| crystal | case | theory | remark | ΔE_diss(0 K) [eV] |
|---|---|---|---|---|
| gas-phase dissociation BCl(OtBu)⁺ → BCl⁺ + OtBu | - | ωB97M-V//ωB97X-D3(BJ) | not checked against measurements | 8.11 |
| cleavage of free SiClBr2⁺ into SiBr2 and Cl with the charge retained on the Cl fragment | - | ωB97M-V//ωB97X-D3(BJ) | not checked against measurements | 8.14 |
| gas-phase dissociation BMe(OtBu)⁺ → B(OtBu)⁺ (as loosely held pieces) + CH3 | - | ωB97M-V//ωB97X-D3(BJ) | not checked against measurements | 5.36 |
| gas-phase dissociation ZrCp(OH)⁺ → Zr(OH) + Cp⁺ | - | ωB97M-V//ωB97X-D3(BJ) | not checked against measurements | 7.15 |
| H-atom loss from the weakly bound gas-phase complex FSO3H⁻ to give OSFO2⁻ | parent molecule: fluorosulfonic acid | ωB97M-V//ωB97X-D3(BJ) | not checked against measurements | 1.58 |
| the gas-phase dissociation FNO2⁺ (in loosely held pieces) → FNO⁺ (as loosely held pieces) + O | - | ωB97M-V//ωB97X-D3(BJ) | not checked against measurements | 2.79 |
| cleavage of free CdI2⁺ into CdI and I with the charge retained on the I fragment | - | ωB97M-V//ωB97X-D3(BJ) | not checked against measurements | 3.76 |
| SH⁻ loss from CH2SH⁻ to form CH2 in the gas phase | parent molecule: sulfanylmethyl radical | ωB97M-V//ωB97X-D3(BJ) | not checked against measurements | 2.14 |
| unimolecular decomposition MnI(CO)4⁻ → I⁻ + Mn(CO)4 in vacuum | - | ωB97M-V//ωB97X-D3(BJ) | not checked against measurements; a ground state's spin is unsure | 2.25 |
| the gas-phase dissociation MnMe(CO)2⁺ → Mn(CO)2⁺ + CH3 | - | ωB97M-V//ωB97X-D3(BJ) | not checked against measurements | 2.22 |
| gas-phase dissociation Ru(CO)3(thf)⁻ → Ru(CO)2(thf)⁻ + CO | thf: tetrahydrofuran | ωB97M-V//ωB97X-D3(BJ) | not checked against measurements | 1.69 |
| removal of one neutral bromine atom from gaseous CBrI3⁻ to leave CI3⁻ | - | ωB97M-V//ωB97X-D3(BJ) | not checked against measurements | 1.69 |
| the gas-phase dissociation HSO2⁻ → S(O)H + O⁻ | - | ωB97M-V//ωB97X-D3(BJ) | not checked against measurements | 4.83 |
| dissociation of Sc(NCO)3⁺ into Sc(NCO)2⁺ and NCO in the gas phase | - | ωB97M-V//ωB97X-D3(BJ) | not checked against measurements | 1.58 |
| gas-phase dissociation Ge(O)Me⁻ → GeO⁻ + CH3 | - | ωB97M-V//ωB97X-D3(BJ) | not checked against measurements | 2.40 |
| cleavage of free NbOBr⁺ into NbO and Br with the charge retained on the Br fragment | - | ωB97M-V//ωB97X-D3(BJ) | not checked against measurements | 7.74 |